Q: What does r2SCAN+rVV10 give for ordered Mg0.5Hg0.5Se in Pna21, #33?
A: The electric field gradient (EFG) V_zz at mercury nuclei is 0.98 ×10²¹ V/m² and the quadrupole asymmetry parameter for mercury is 0.67.